DFT results

formula, system, theory, remark, result
volume diffusion of gold in copper, -, DFT-r2SCAN, this method missed its lab check, migration barrier of the pair of substitutional Au and a vacancy on Cu sites 0.81 eV
Au diffusion along the coincidence-site-lattice interface between Cu(111) and N-terminated WC-structured TaN(0001), "matched at 4:3 surface cells, rotated by 30°, TaN strained by -0.6% and -0.6%", DFT-PBEsol, the same calculation in r2SCAN missed its lab check; an idealized interface, migration barrier of the pair of substitutional Au and a vacancy on Cu sites (along [-101]) 1.50 eV; migration barrier of the pair of substitutional Au and a vacancy on Cu sites (along [1-21]) 1.50 eV